crystal & symmetry & case & theory & result & expt. \\
\hline
Ta₂CN & Pmma, no. 51 & - & r2SCAN & cell length a 5.742 Å; b 3.004 Å; cell parameter along the c axis 5.211 Å & - \\
TaSiC₂ & P3m1, no. 156 & - & r2SCAN & cell length a 3.210 Å; cell parameter along the c axis 5.521 Å & - \\
hexagonal La₂O₃ & P3̄m1, no. 164 & - & PBE & cell length a 3.940 Å; cell parameter along the c axis 6.188 Å & a = 3.937, c = 6.13 Å (hexagonal) \\
Ta₂NbC₃ & I4/mmm, no. 139 & B_C (next to 4 Nb and 2 Ta), site fraction 1/15 & PBEsol & cell length a 3.144 Å; cell parameter along the c axis 13.38 Å; mean dopant–neighbour distance over the 6 closest atoms 2.234 Å; change in cell volume per atom 0.517 % & - \\
Mg₂CdPCl₃ & P4/mmm, no. 123 & - & PBE & cell length a 5.429 Å; cell parameter along the c axis 5.207 Å; density ρ 3.228 g/cm³; avg. NN distance r_NN 2.619 Å; avg. distance from Cl to its 4 NNs 2.678 Å & - \\
MgZn₃O₄ & Pm, no. 6 & - & PBEsol & cell length a 5.194 Å; b 3.255 Å; cell parameter along the c axis 5.609 Å; density ρ 4.980 g/cm³; avg. NN distance r_NN 1.971 Å; avg. distance from Mg to its 4 NNs 1.968 Å & - \\
Li₆ZnO₄ & P4₂/nmc, no. 137 & Al_Zn, site fraction 1/4 & PBE & cell length a 6.586 Å; cell parameter along the c axis 4.701 Å; mean dopant–neighbour distance over the 4 closest atoms 1.823 Å; change in cell volume per atom 0.985 % & - \\
MnCo₃ & Pmmm, no. 47 & - & PBE & cell length a 2.493 Å; b 3.455 Å; cell parameter along the c axis 4.979 Å; density ρ 8.975 g/cm³; avg. NN distance r_NN 2.467 Å; separation of the closest pair of atoms 2.467 Å & - \\
SnSiO₄ & C222₁, no. 20 & P_O (site 1 of 2), 12.5% P doping & PBEsol & cell length a 7.563 Å; b 7.669 Å; cell parameter along the c axis 7.472 Å; avg. dopant–NN distance 2.238 Å; change in cell volume per atom 10.36 % & - \\
HfSnSe₄ & P3̄m1, no. 164 & Te_Se (next to 3 Hf), site fraction 1/16 & r2SCAN+D3(BJ) & cell length a 3.802 Å; cell parameter along the c axis 12.54 Å; mean dopant–neighbour distance over the 3 closest atoms 2.876 Å; change in cell volume per atom 1.628 % & - \\
TaNbAsP & Imm2 & Si substituting for As, 1 in 9 & r2SCAN & cell length a 3.365 Å; b 3.416 Å; cell parameter along the c axis 11.56 Å; mean dopant–neighbour distance over the 6 closest atoms 2.591 Å; change in cell volume per atom -0.189 % & - \\
HgZnTe2 & P63mc & P substituting for Te (next to 1 Hg and 3 Zn), 25% P & r2SCAN & cell length a 4.210 Å; cell parameter along the c axis 15.02 Å; mean dopant–neighbour distance over the 4 closest atoms 2.452 Å; change in cell volume per atom -9.787 % & - \\
GaN & - & - & PBE & cell length a 3.218 Å; cell parameter along the c axis 5.243 Å; density ρ 5.913 g/cm³; avg. NN distance r_NN 1.967 Å; avg. distance from N to its 4 NNs 1.969 Å & a = 3.19, c = 5.19 Å (hexagonal), density 6.1 g/cm³ (hexagonal, 293 K) \\
Sn₃Ge₄SeTe₆ & Cm, no. 8 & - & r2SCAN & cell length a 7.834 Å; b 4.270 Å; cell parameter along the c axis 24.96 Å & - \\
HgZnS2 & P3m1 & In substituting for Hg (site 1 of 2), 1 in 8 & PBEsol & cell length a 3.945 Å; cell parameter along the c axis 13.28 Å; mean dopant–neighbour distance over the 4 closest atoms 2.480 Å; change in cell volume per atom 0.599 % & - \\
SrCaBr₄ & R3̄m, no. 166 & - & PBE & cell length a 5.185 Å; cell parameter along the c axis 25.16 Å; density ρ 3.803 g/cm³; avg. NN distance r_NN 3.118 Å; separation of the closest pair of atoms 3.072 Å & - \\